First-principles data

H-terminated Ge(111) (one H per surface Ge atom), etch step (*Ge)Si(OH)3 + HF(g) → *GeH + SiF(OH)3(g) (HF breaking the last Si-Ge back bond), supercell cross-section 1.25 nm² by transition-state theory on HSE06-D3(BJ)//r2SCAN+rVV10 with a ωB97M-V cluster correction (remark: r2SCAN+rVV10 missed its lab check on barriers) → log10(r/s⁻¹) for barrier crossing per vacant site from the gas at 1 Torr and 25 °C -18.7, log10(r/s⁻¹) for barrier crossing per vacant site from the gas at 1 Torr and 250 °C -9.9, log10(r/s⁻¹) for barrier crossing per vacant site from the gas at 1 Torr and 600 °C -5.2, log10(k/s⁻¹) for barrier crossing from the adsorbed state at 25 °C -15.4, log10(k/s⁻¹) for barrier crossing from the adsorbed state at 250 °C -3.6, log10(k/s⁻¹) for barrier crossing from the adsorbed state at 600 °C 2.7
(0001) face of beta-Si3N4 bearing 6.0 fluorine atoms and 6.0 NH groups per square nanometer, etch step H(g) → H (on the site's own Si), with the surface's N-Si parted (the first reaction of H• near the Si-N back bond (to *NH) of (*N)2(*NH)SiF), supercell cross-section 1.50 nm² by transition-state theory on HSE06-D3(BJ)//r2SCAN+rVV10 with a ωB97M-V cluster correction (remark: r2SCAN+rVV10 missed its lab check on barriers; a lower path may exist; another bond may react more easily; semilocal DFT tends to lower or remove radicals' barriers; the saddle may be that of another motion) → log10(r/s⁻¹) for barrier crossing per vacant site from the gas at 1 Torr and 25 °C -27.9, log10(r/s⁻¹) for barrier crossing per vacant site from the gas at 1 Torr and 250 °C -14.0, log10(r/s⁻¹) for barrier crossing per vacant site from the gas at 1 Torr and 600 °C -6.7
α-cristobalite SiO2(101) with 4.9 single Si-OH groups per nm², reaction O-SiHCl2* + H2O → O-SiHCl(OH)* + HCl (co-reactant's ligand exchange; following O-H* + SiHCl3 → O-SiHCl2* + HCl; the grafted Si is bonded to one O of the surface), periodic surface cell, 1.63 nm² by transition-state theory on ωB97M-V//r2SCAN+rVV10 with a CCSD(T) cluster correction (remark: r2SCAN+rVV10 missed its lab check on barriers) → log10(rate/s⁻¹) per free site from the gas at 1 Torr, 100 °C 1.8, log10(rate/s⁻¹) per free site from the gas at 1 Torr, 200 °C 1.8, log10(rate/s⁻¹) per free site from the gas at 1 Torr, 300 °C 1.8, log10(rate/s⁻¹) per free site from the gas at 1 Torr, 400 °C 1.8, log10(k/s⁻¹) from the adsorbed state at 100 °C 5.7, log10(k/s⁻¹) from the adsorbed state at 200 °C 7.1
Si(100)-(2×1), with one H on each dimer atom, etch step (*Si)2(*SiH)Si(OCH3) + HCl(g) → (*Si)2SiCl(OCH3) + *SiH2 (HCl breaking the Si-Si dimer bond), 1.18 nm² cell by transition-state theory on HSE06-D3(BJ)//r2SCAN+rVV10 (remark: r2SCAN+rVV10 missed its lab check on barriers) → log10(r/s⁻¹) for barrier crossing per vacant site from the gas at 1 Torr and 25 °C -14.4, log10(r/s⁻¹) for barrier crossing per vacant site from the gas at 1 Torr and 250 °C -6.9, log10(r/s⁻¹) for barrier crossing per vacant site from the gas at 1 Torr and 600 °C -2.8, log10(k/s⁻¹) for barrier crossing from the adsorbed state at 25 °C -10.6, log10(k/s⁻¹) for barrier crossing from the adsorbed state at 250 °C -0.6, log10(k/s⁻¹) for barrier crossing from the adsorbed state at 600 °C 4.7